Simulation summary

Within DD-r2SCAN, the Sr_Hf-H_i associate in m-HfO2 (N↑ − N↓ equivalent to 0 μB at q = +1 and 1 μB at q = 0) (remark: one charge is never the lowest (negative U); the host also self-traps holes; from an extrapolated curve; such barriers missed their lab check, and real ones can be far lower) is found to have a classical hole capture barrier at charge 0 from the configuration coordinate diagram of 0.31 eV and a Marcus barrier for hole capture in charge state 0 of 0.41 eV.